Simulation summary

PBEsol gives hexagonal Al3CTi5 (P63/mcm) (wavelength: 633, thickness: 10) a spectrally averaged (400–700 nm) volume-normalised absorption of a small nanosphere in water of 17.2 μm² per μm³, a spectrally averaged (700–1350 nm) volume-normalised absorption of a small nanosphere in water of 5.0 μm² per μm³ and an average interband ε2 from 800 to 2500 nm of 37.5.
PBEsol predicts that trigonal Bi2LaMg2 (P-3m1) (wavelength: 633, thickness: 10) has a spectrally averaged (400–700 nm) volume-normalised absorption of a small nanosphere in water of 11.3 μm² per μm³, a spectrally averaged (700–1350 nm) volume-normalised absorption of a small nanosphere in water of 5.59 μm² per μm³ and an average interband ε2 from 800 to 2500 nm of 10.4.
r²SCAN predicts that monoclinic LiNiO2 (lithium nickel oxide) (C2/m) has a spectrally averaged (400–700 nm) volume-normalised absorption of a small nanosphere in water of 9.6 μm² per μm³.
PBEsol predicts that orthorhombic Ca2MgPd2 (Immm) (wavelength: 633, thickness: 10) has a spectrally averaged (400–700 nm) volume-normalised absorption of a small nanosphere in water of 31.9 μm² per μm³, a spectrally averaged (700–1350 nm) volume-normalised absorption of a small nanosphere in water of 6.7 μm² per μm³ and an average interband ε2 from 800 to 2500 nm of 26.2.
r²SCAN predicts that orthorhombic Cu2GeS3 (copper germanium sulfide) (Imm2) has a spectrally averaged (400–700 nm) volume-normalised absorption of a small nanosphere in water of 7.7 μm² per μm³.
r²SCAN gives cubic Co2GeTi (F-43m) a spectrally averaged (400–700 nm) volume-normalised absorption of a small nanosphere in water of 13.0 μm² per μm³.
PBEsol gives Sc2Mo (P4/nmm) (wavelength: 633, thickness: 10) a spectrally averaged (400–700 nm) volume-normalised absorption of a small nanosphere in water of 14.2 μm² per μm³, a spectrally averaged (700–1350 nm) volume-normalised absorption of a small nanosphere in water of 4.9 μm² per μm³ and an average interband ε2 from 800 to 2500 nm of 51.3.
PBEsol predicts that ε-ditungsten carbide (wavelength: 633, thickness: 10) has a spectrally averaged (400–700 nm) volume-normalised absorption of a small nanosphere in water of 11.8 μm² per μm³, a spectrally averaged (700–1350 nm) volume-normalised absorption of a small nanosphere in water of 5.0 μm² per μm³ and an average interband ε2 from 800 to 2500 nm of 48.6.
PBEsol gives tetragonal CaGe2Ni2 (I4/mmm) (wavelength: 633, thickness: 10) a spectrally averaged (400–700 nm) volume-normalised absorption of a small nanosphere in water of 21.0 μm² per μm³, a spectrally averaged (700–1350 nm) volume-normalised absorption of a small nanosphere in water of 8.9 μm² per μm³ and an average interband ε2 from 800 to 2500 nm of 22.2.
PBEsol predicts that Ti4MoTe4 (I4/m) (wavelength: 633, thickness: 10) has a spectrally averaged (400–700 nm) volume-normalised absorption of a small nanosphere in water of 15.1 μm² per μm³, a spectrally averaged (700–1350 nm) volume-normalised absorption of a small nanosphere in water of 5.5 μm² per μm³ and an average interband ε2 from 800 to 2500 nm of 33.2.
PBEsol predicts that Ti2CN (Imma) (wavelength: 633, thickness: 10) has a spectrally averaged (400–700 nm) volume-normalised absorption of a small nanosphere in water of 12.7 μm² per μm³, a spectrally averaged (700–1350 nm) volume-normalised absorption of a small nanosphere in water of 12.6 μm² per μm³ and an average interband ε2 from 800 to 2500 nm of 10.4.
r²SCAN gives Co2CuGe2 (Pnma) (wavelength: 633, thickness: 10) a spectrally averaged (400–700 nm) volume-normalised absorption of a small nanosphere in water of 15.5 μm² per μm³, a spectrally averaged (700–1350 nm) volume-normalised absorption of a small nanosphere in water of 5.0 μm² per μm³ and an average interband ε2 from 800 to 2500 nm of 41.0.
PBEsol gives tetragonal Pr5Si4 (P41212) (wavelength: 633, thickness: 10) a spectrally averaged (400–700 nm) volume-normalised absorption of a small nanosphere in water of 14.8 μm² per μm³, a spectrally averaged (700–1350 nm) volume-normalised absorption of a small nanosphere in water of 6.2 μm² per μm³ and an average interband ε2 from 800 to 2500 nm of 26.1.
r²SCAN predicts that monoclinic Sc4Zn (C2/m) (wavelength: 633, thickness: 10) has a spectrally averaged (400–700 nm) volume-normalised absorption of a small nanosphere in water of 20.7 μm² per μm³, a spectrally averaged (700–1350 nm) volume-normalised absorption of a small nanosphere in water of 6.0 μm² per μm³ and an average interband ε2 from 800 to 2500 nm of 35.2.
r²SCAN gives tetragonal Al2OSc4 (I4/mmm) a spectrally averaged (400–700 nm) volume-normalised absorption of a small nanosphere in water of 20.3 μm² per μm³.
r²SCAN gives cubic InN4Nb3 (Pm-3m) a spectrally averaged (400–700 nm) volume-normalised absorption of a small nanosphere in water of 41.1 μm² per μm³.